{"formula": "BaGdO2", "sg": "R-3m", "xc": "r2SCAN", "rms displacement at 298 K (Ba, c) [Å]": 0.078, "rms displacement at 298 K (Ba, perpendicular to c) [Å]": 0.077, "rms displacement at 298 K (Gd, c) [Å]": 0.079, "rms displacement at 298 K (Gd, perpendicular to c) [Å]": 0.063, "rms displacement at 298 K (O, c) [Å]": 0.083, "rms displacement at 298 K (O, perpendicular to c) [Å]": 0.083}